CrB-type HfNi, r²SCAN geometry, a < c < b setting | PBEsol + Boltzmann transport with a constant mean free path (remark: not checked against measurements) | orbital contribution to the transverse MR ratio (3-axis avg., B·λ = 100 T·nm) 0.99 % | orbital contribution to the transverse MR ratio (3-axis avg., B·λ = 1000 T·nm) 34 % | orbital contribution to the longitudinal magnetoresistance at Bλ = 100 T nm, averaged over x, y and z 0.57 % | orbital contribution to the longitudinal magnetoresistance at Bλ = 1000 T nm, averaged over x, y and z 17 %
orthorhombic ZrRuP, r2SCAN-optimized geometry with lattice parameters b < a < c | HSE06 + Boltzmann transport with a constant mean free path (remark: not checked against measurements) | orbital contribution to the transverse MR ratio (3-axis avg., B·λ = 100 T·nm) 0.68 % | orbital contribution to the transverse MR ratio (3-axis avg., B·λ = 1000 T·nm) 29 % | orbital contribution to the longitudinal magnetoresistance at Bλ = 100 T nm, averaged over x, y and z 0.48 % | orbital contribution to the longitudinal magnetoresistance at Bλ = 1000 T nm, averaged over x, y and z 18 %
Lu₅Ir₂ (#15), r2SCAN-relaxed structure, b < c < a | PBEsol + Boltzmann transport with a constant mean free path (remark: not checked against measurements) | orbital contribution to the transverse MR ratio (3-axis avg., B·λ = 100 T·nm) 4.4 % | orbital contribution to the transverse MR ratio (3-axis avg., B·λ = 1000 T·nm) 84 % | orbital contribution to the longitudinal magnetoresistance at Bλ = 100 T nm, averaged over x, y and z 2.2 % | orbital contribution to the longitudinal magnetoresistance at Bλ = 1000 T nm, averaged over x, y and z 37 %
TaRuSi (Ima2), r2SCAN structure, axes c < a < b | r2SCAN + Boltzmann transport with a constant mean free path (remark: not checked against measurements) | orbital contribution to the transverse MR ratio (3-axis avg., B·λ = 100 T·nm) 2.9 % | orbital contribution to the transverse MR ratio (3-axis avg., B·λ = 1000 T·nm) 98 % | orbital contribution to the longitudinal magnetoresistance at Bλ = 100 T nm, averaged over x, y and z 0.89 % | orbital contribution to the longitudinal magnetoresistance at Bλ = 1000 T nm, averaged over x, y and z 19 %
ε-Ti₂N (#136), r²SCAN geometry | r2SCAN + Boltzmann transport with a constant mean free path (remark: not checked against measurements) | orbital contribution to the transverse MR ratio (3-axis avg., B·λ = 100 T·nm) 1.2 % | orbital contribution to the transverse MR ratio (3-axis avg., B·λ = 1000 T·nm) 37 % | orbital contribution to the longitudinal magnetoresistance at Bλ = 100 T nm, averaged over x, y and z 0.60 % | orbital contribution to the longitudinal magnetoresistance at Bλ = 1000 T nm, averaged over x, y and z 19 %
BaAg₂Sn₂ (#139), r²SCAN geometry | r2SCAN + SOC + Boltzmann transport with a constant mean free path (remark: not checked against measurements) | orbital contribution to the transverse MR ratio (3-axis avg., B·λ = 100 T·nm) 0.71 % | orbital contribution to the transverse MR ratio (3-axis avg., B·λ = 1000 T·nm) 26 % | orbital contribution to the longitudinal magnetoresistance at Bλ = 100 T nm, averaged over x, y and z 0.21 % | orbital contribution to the longitudinal magnetoresistance at Bλ = 1000 T nm, averaged over x, y and z 8.8 %
CaGa (#63), r²SCAN geometry, a < c < b setting | r2SCAN + Boltzmann transport with a constant mean free path (remark: not checked against measurements; the lattice has imaginary phonons at 295 K in one or more functionals) | orbital contribution to the transverse MR ratio (3-axis avg., B·λ = 100 T·nm) 0.74 % | orbital contribution to the transverse MR ratio (3-axis avg., B·λ = 1000 T·nm) 25 % | orbital contribution to the longitudinal magnetoresistance at Bλ = 100 T nm, averaged over x, y and z 0.20 % | orbital contribution to the longitudinal magnetoresistance at Bλ = 1000 T nm, averaged over x, y and z 5.2 %
LaAl (Cmcm), r2SCAN structure, axes c < b < a | HSE06 + Boltzmann transport with a constant mean free path (remark: not checked against measurements) | orbital contribution to the transverse MR ratio (3-axis avg., B·λ = 100 T·nm) 6.8 % | orbital contribution to the transverse MR ratio (3-axis avg., B·λ = 1000 T·nm) 140 % | orbital contribution to the longitudinal magnetoresistance at Bλ = 100 T nm, averaged over x, y and z 2.2 % | orbital contribution to the longitudinal magnetoresistance at Bλ = 1000 T nm, averaged over x, y and z 24 %
6H-CaAlSi, r²SCAN geometry | HSE06 + Boltzmann transport with a constant mean free path (remark: not checked against measurements) | orbital contribution to the transverse MR ratio (3-axis avg., B·λ = 100 T·nm) 1.5 % | orbital contribution to the transverse MR ratio (3-axis avg., B·λ = 1000 T·nm) 57 % | orbital contribution to the longitudinal magnetoresistance at Bλ = 100 T nm, averaged over x, y and z 0.37 % | orbital contribution to the longitudinal magnetoresistance at Bλ = 1000 T nm, averaged over x, y and z 8.1 %
Cs2Cu5Se4 (Cmcm), r2SCAN structure, axes a < c < b | r2SCAN + Boltzmann transport with a constant mean free path (remark: not checked against measurements) | orbital contribution to the transverse MR ratio (3-axis avg., B·λ = 100 T·nm) 2.9 % | orbital contribution to the transverse MR ratio (3-axis avg., B·λ = 1000 T·nm) 69 % | orbital contribution to the longitudinal magnetoresistance at Bλ = 100 T nm, averaged over x, y and z 1.3 % | orbital contribution to the longitudinal magnetoresistance at Bλ = 1000 T nm, averaged over x, y and z 19 %
Y₂Ni₂In (#65), r²SCAN geometry, c < a < b setting | LAK + Boltzmann transport with a constant mean free path (remark: not checked against measurements) | orbital contribution to the transverse MR ratio (3-axis avg., B·λ = 100 T·nm) 1.9 % | orbital contribution to the transverse MR ratio (3-axis avg., B·λ = 1000 T·nm) 49 % | orbital contribution to the longitudinal magnetoresistance at Bλ = 100 T nm, averaged over x, y and z 0.76 % | orbital contribution to the longitudinal magnetoresistance at Bλ = 1000 T nm, averaged over x, y and z 15 %
ScRh₃Si₇ (#167), r²SCAN geometry | LAK + Boltzmann transport with a constant mean free path (remark: not checked against measurements) | orbital contribution to the transverse MR ratio (3-axis avg., B·λ = 100 T·nm) 1.2 % | orbital contribution to the transverse MR ratio (3-axis avg., B·λ = 1000 T·nm) 62 % | orbital contribution to the longitudinal magnetoresistance at Bλ = 100 T nm, averaged over x, y and z 0.54 % | orbital contribution to the longitudinal magnetoresistance at Bλ = 1000 T nm, averaged over x, y and z 17 %